Simulation summary

## alpha-cristobalite SiO2 (101) surface, single silanol coverage 4.9 /nm², reaction O-Ni(iPr-amd)* + H2 → O-NiH* + HiPr-amd (co-reactant's ligand exchange; following O-H* + Ni(iPr-amd)2 → O-Ni(iPr-amd)* + HiPr-amd; the grafted Ni is bonded to one O and one OH of the surface; iPr-amd = N,N'-diisopropylacetamidinato), 1.63 nm² supercell
HSE06-D3(BJ)//r2SCAN+rVV10 results
remark: not checked against measurements; the reference surface isn't in its lowest form; the reference surface relaxed to a lower form; the surface has already gained unpaired spins
binding energy before reaction (negative if bound): -0.39 eV